[PET-MAD-S 1.6 (machine-learned potential)] Sn4SeS3 in Pm-3m (remark: doubtful: the cell and its end members may not have kept one structure): SnSe–SnS mixing energy (Fm-3m endmembers as reference) = 9.934 meV/atom